Simulation summary

Task: estimate the r2SCAN meta-GGA result for SrMgNi₂In₄ (Amm2, no. 38).
Answer: real part of the dielectric function at 633 nm -1.9 and imaginary permittivity ε″ at 633 nm 21